Calculated properties

rev-vdW-DF2 predicts that ordered Ta<sub>0.5</sub>Nb<sub>0.5</sub>Se<sub>4</sub>I<sub>0.5</sub>Cl<sub>0.5</sub> (space group P1, triclinic) has a ΔE<sub>mix</sub> vs. P1 Ta<sub>2</sub>Se<sub>8</sub>ICl and P1 Nb<sub>2</sub>Se<sub>8</sub>ICl of -0.271 meV/atom.